According to DFT-r2SCAN, C at the Σ5 symmetric tilt grain boundary on the (210) plane with [001] tilt axis in fcc Rh (most stable site, one solute atom per 0.81 nm²) has a shortest C-Rh distance from the solute of 2.00 Å, a Bader charge of the C solute of -0.59 e and a Voronoi volume of the C solute of 9.3 Å³.
At the DFT-r2SCAN level, carbon at the coincidence-lattice interface of rhodium (111) with the titanium-terminated (111) face of TiN (most stable site, one solute atom per 1.00 nm², matched at 16:13 surface cells, rotated by 13.9°, TiN strained by -0.4% and -0.4%) (remark: an idealized interface, with no sites tried inside the TiN) shows a shortest C-Rh distance from the solute of 1.95 Å, a shortest C-Ti distance from the solute of 2.18 Å, a Bader charge of the C solute of -1.04 e and a Voronoi volume of the C solute of 9.3 Å³.
At the DFT-r2SCAN level, C at the Rh(111)/3C-SiC(111) coincidence interface with Si-terminated SiC (most stable site, one solute atom per 0.75 nm², matched at 4:3 surface cells, rotated by 30°, SiC strained by 0.7% and 0.7%) (remark: an idealized interface, with no sites tried inside the SiC) shows a shortest C-Rh distance from the solute of 1.99 Å, a Bader charge of the C solute of -0.59 e and a Voronoi volume of the C solute of 8.0 Å³.